DFT results

- wurtzite Al$_{0.75}$Sc$_{0.25}$N:Zr with 6.25% cation-site substitution and 2.08% of cation sites vacant for charge compensation, (0001) layer biaxially strained by +2%, one quasi-random Al$_{32}$Sc$_{12}$Zr$_{3}$N$_{48}$ structure, one polar domain: PBEsol (remark: not checked against measurements) stiffness tensor element c$_{11}$ 273 GPa, stiffness tensor element c$_{12}$ 139 GPa, stiffness tensor element c$_{13}$ 127 GPa, stiffness tensor element c$_{33}$ 128 GPa, stiffness tensor element c$_{44}$ 113 GPa
- polar o-ZrO$_{2}$ with 3.12% of the cations replaced by Ca and 1.56% of the O sites left vacant as compensation, (111)-oriented film, ε = +2% (biaxial), one Zr$_{31}$CaO$_{63}$ special quasirandom structure, monodomain, x1 along the long cell axis, x3 along P referenced to fluorite: r2SCAN+rVV10 (remark: not checked against measurements) stiffness tensor element c$_{11}$ 286 GPa, stiffness tensor element c$_{22}$ 361 GPa, stiffness tensor element c$_{33}$ 365 GPa, stiffness tensor element c$_{23}$ 116 GPa, stiffness tensor element c$_{13}$ 84 GPa, stiffness tensor element c$_{12}$ 110 GPa
- polar o-HfO$_{2}$ with 3.12% of the cations replaced by Ca and 1.56% of the O sites left vacant as compensation, (001)-oriented film, ε = +3% (biaxial), one Hf$_{31}$CaO$_{63}$ special quasirandom structure, monodomain, x1 along the long cell axis, x3 along P referenced to fluorite: r2SCAN+rVV10 (remark: not checked against measurements) stiffness tensor element c$_{11}$ 139 GPa, stiffness tensor element c$_{22}$ 341 GPa, stiffness tensor element c$_{33}$ 333 GPa, stiffness tensor element c$_{23}$ 92 GPa, stiffness tensor element c$_{13}$ 32 GPa, stiffness tensor element c$_{12}$ 19 GPa
- wurtzite GaN with 16.7% La on the cation sublattice, stress-free, Ga$_{40}$La$_{8}$N$_{48}$ SQS supercell, one configuration, monodomain: PBEsol (remark: not checked against measurements) stiffness tensor element c$_{11}$ 248 GPa, stiffness tensor element c$_{12}$ 121 GPa, stiffness tensor element c$_{13}$ 100 GPa, stiffness tensor element c$_{33}$ 269 GPa, stiffness tensor element c$_{44}$ 62 GPa
- wurtzite AlN with Mg on 25% of the cation sites and Zr on 25% of the cation sites, with the dopants filling adjacent basal planes in turn, stress-free, Al24Mg12Zr12N48 cell, single domain: HSE06 (remark: not checked against measurements) stiffness tensor element c$_{11}$ 271 GPa, stiffness tensor element c$_{12}$ 111 GPa, stiffness tensor element c$_{13}$ 117 GPa, stiffness tensor element c$_{33}$ 231 GPa, stiffness tensor element c$_{44}$ 64 GPa
- wurtzite Al$_{0.67}$Sc$_{0.33}$N:O with 6.25% anion-site substitution and 2.08% of cation sites vacant for charge compensation, stress-free, Al$_{31}$Sc$_{16}$N$_{45}$O$_{3}$ SQS supercell, one configuration, monodomain: LDA (remark: not checked against measurements) stiffness tensor element c$_{11}$ 295 GPa, stiffness tensor element c$_{12}$ 153 GPa, stiffness tensor element c$_{13}$ 131 GPa, stiffness tensor element c$_{33}$ 183 GPa, stiffness tensor element c$_{44}$ 97 GPa
- wurtzite AlN:Si with 6.25% cation-site substitution and 2.08% of cation sites vacant for charge compensation, (0001) layer biaxially strained by -3%, one quasi-random Al$_{44}$Si$_{3}$N$_{48}$ structure, one polar domain: PBEsol (remark: not checked against measurements) stiffness tensor element c$_{11}$ 420 GPa, stiffness tensor element c$_{12}$ 175 GPa, stiffness tensor element c$_{13}$ 108 GPa, stiffness tensor element c$_{33}$ 427 GPa, stiffness tensor element c$_{44}$ 94 GPa
- 12.5 cat% Al-doped polar orthorhombic HfO$_{2}$ (Pca21) with charge-compensating vacancies on 3.12% of the oxygen sites and dopants sequentially filling neighboring cation layers perpendicular to the c axis, cell and ions relaxed to zero stress, Hf$_{28}$Al$_{4}$O$_{62}$ cell, single-domain state, 1 along the long axis, 3 along P measured from the fluorite phase: r2SCAN+rVV10 (remark: not checked against measurements) stiffness tensor element c$_{11}$ 296 GPa, stiffness tensor element c$_{22}$ 387 GPa, stiffness tensor element c$_{33}$ 389 GPa, stiffness tensor element c$_{23}$ 130 GPa, stiffness tensor element c$_{13}$ 79 GPa, stiffness tensor element c$_{12}$ 121 GPa
- polar orthorhombic (Pca21) Hf0.5Zr0.5O2 with Sr on 3.12% of the cation sites and compensating vacancies on 1.56% of the O sites, (111) film at -2% biaxial strain, one quasi-random Zr16Hf15SrO63 cell, single domain, axis 1 the long one and 3 along the polarization as counted from fluorite: LDA (remark: not checked against measurements) stiffness tensor element c$_{11}$ 429 GPa, stiffness tensor element c$_{22}$ 387 GPa, stiffness tensor element c$_{33}$ 362 GPa, stiffness tensor element c$_{23}$ 130 GPa, stiffness tensor element c$_{13}$ 146 GPa, stiffness tensor element c$_{12}$ 183 GPa
- wurtzite AlN with Ga on 4.17% of the cation sites and Lu on 4.17% of the cation sites, stress-free, one quasi-random Al44Ga2Lu2N48 cell, single domain: HSE06 (remark: not checked against measurements) stiffness tensor element c$_{11}$ 382 GPa, stiffness tensor element c$_{12}$ 141 GPa, stiffness tensor element c$_{13}$ 114 GPa, stiffness tensor element c$_{33}$ 356 GPa, stiffness tensor element c$_{44}$ 115 GPa
- ZrO$_{2}$ in the polar orthorhombic (Pca2₁) phase with anion-site N (3.12%) and compensating vacancies on 1.56% of the O sites, cell and ions relaxed to zero stress, Zr$_{32}$O$_{61}$N$_{2}$ cell, single-domain state, 1 along the long axis, 3 along P measured from the fluorite phase: LDA (remark: not checked against measurements) stiffness tensor element c$_{11}$ 398 GPa, stiffness tensor element c$_{22}$ 392 GPa, stiffness tensor element c$_{33}$ 389 GPa, stiffness tensor element c$_{23}$ 139 GPa, stiffness tensor element c$_{13}$ 132 GPa, stiffness tensor element c$_{12}$ 167 GPa
- wurtzite Al0.75Sc0.25N with As on 2.08% of the anion sites, stress-free, one quasi-random Al36Sc12N47As cell, single domain: LDA (remark: not checked against measurements) stiffness tensor element c$_{11}$ 319 GPa, stiffness tensor element c$_{12}$ 154 GPa, stiffness tensor element c$_{13}$ 130 GPa, stiffness tensor element c$_{33}$ 235 GPa, stiffness tensor element c$_{44}$ 99 GPa